Computed values

VGdO4 in Ia-3d | r2SCAN (remark: the magnetic order is undecided) | net magnetization 0.00 μB/atom
W2SnHfY2O12 in P2 | r2SCAN | net magnetization 0.00 μB/atom